1. clean Ti(0001) surface, Si atom (in C3H7Si; bonded to 3 C, and to 4 Ti of the surface) of reacted SiMe3Cl (split into C3H7Si (on Ti), 2 × H (on Ti) and Cl (on Ti)), adsorbed at a surface density of 0.84 × 10¹⁴ per cm²: r2SCAN+rVV10 (remark: other products may be lower) minimum bond distance r$_{min}$(Si–C) 1.88 angstrom, maximum Si–C bond length 1.94 angstrom, smallest r(Si–Ti) to a substrate atom 2.60 angstrom, Si-Ti bond length to surface (max) 3.06 angstrom, z − z(top heavy atom of the adsorbate-free surface) 1.9 angstrom
2. hydroxylated bixbyite In$_{2}$O$_{3}$(111) surface with 3.4 bridging OH groups per nm², Si atom (in C3H9Si; bonded to 3 C, and to O of the surface) of reacted SiMe3Cl (split into C3H9Si (on O) and Cl (on In)), adsorbed at a surface density of 0.56 × 10¹⁴ per cm²: r2SCAN+rVV10 (remark: other products may be lower) minimum bond distance r$_{min}$(Si–C) 1.87 angstrom, maximum Si–C bond length 1.88 angstrom, interatomic distance of the Si-O bond (adsorbate to substrate) 1.64 angstrom, z − z(top heavy atom of the adsorbate-free surface) 2.0 angstrom